{"formula": "a-InGaZnO₄ cooled at a rate of 3 × 10¹² K/s", "case": "O atom (bonded to 2 In and 1 Ga; 2.71 Å from the defect) at an O vacancy holding one H (charge -1; as H on metal; the missing O was bonded to 2 In and 1 Zn; nearest metals Zn at 1.4 Å, Ga at 1.5 Å, In at 2.4 Å, Zn at 2.9 Å and Zn at 3.5 Å)", "xc": "HSE06 on r2SCAN geometries", "remark": "such values missed their lab check; a learned potential made the glass; metals trap two of the electrons, and in HSE06 such forms are almost never as stable as charge +1", "oxygen-17 quadrupolar coupling C_Q [MHz]": 6.11}